DFT results

- LaTiNO2 (Pmma, #51): PBEsol structural energy difference relative to the Imma form -12.01 meV per atom
- WMo (Imma), started as C2/m: LDA (remark: doubtful: it includes the strain energy of another functional's geometry) structural energy difference relative to the Imma form -0.18 meV per atom
- cubic perovskite BaPbO3: PBE structural energy difference relative to the Imma form 36.10 meV per atom
- VS2 (P-3m1): LDA (remark: doubtful: it includes the strain energy of another functional's geometry) structural energy difference relative to the Imma form -424.4 meV per atom
- B2 CoFe: PET-OMat-S (machine-learned potential) structural energy difference relative to the Imma form -20.58 meV per atom
- tetragonal SrSnO3 (I4/mcm): MACE-MPA-0 (machine-learned potential) structural energy difference relative to the Imma form 4.91 meV per atom
- fluorite-type SiO2: rSCAN (remark: doubtful: it includes the strain energy of another functional's geometry) structural energy difference relative to the Imma form 1320 meV per atom
- cubic SrZrO3 (Pm-3m, #221): MACE-MPA-0 (machine-learned potential) structural energy difference relative to the Imma form 50.09 meV per atom
- Cd2SnO4 (Pbam): PBE+D3(BJ) (remark: doubtful: it includes the strain energy of another functional's geometry) structural energy difference relative to the Imma form -25.74 meV per atom
- magnesium fluoride (MgF2) (Pa-3, #205): PET-MAD-S 1.6 (machine-learned potential) structural energy difference relative to the Imma form -106.5 meV per atom
- Ca3GeS (Pm-3m, #221): r2SCAN+SOC (remark: doubtful: it includes the strain energy of another functional's geometry) structural energy difference relative to the Imma form 178.4 meV per atom
- rhombohedral LaAlO3 (R-3c): PBEsol structural energy difference relative to the Imma form 0.04 meV per atom
- barium tin oxide (BaSnO3) (Imma, #74), starting from the orthorhombic Pnma phase: r²SCAN (remark: doubtful: it includes the strain energy of another functional's geometry) structural energy difference relative to the Imma form 0.14 meV per atom
- cadmium titanium oxide (CdTiO3) (Pnma, #62): LDA (remark: doubtful: it includes the strain energy of another functional's geometry) structural energy difference relative to the Imma form -12.23 meV per atom
- YAH (YAlO3): LDA structural energy difference relative to the Imma form 103.1 meV per atom